Crystal	Space group	System	Functional	Remark	Result
gas-phase electron-impact dissociative ionization CHFI + e⁻ → F⁺ + CHI + 2e⁻	-	-	PBE0-D3(BJ)//ωB97X-D3(BJ)	not checked against measurements; a ground state's spin is unsure	thermochemical threshold energy at 0 K 22.46 eV
RhSi	P2<sub>1</sub>3, No. 198	Cl substituting for Rh in an off-center position	r2SCAN + defect scattering theory	not checked against measurements; only the initial slope, as a whole at.% may add far less	residual resistivity in the dilute limit 599 μΩ cm per at.%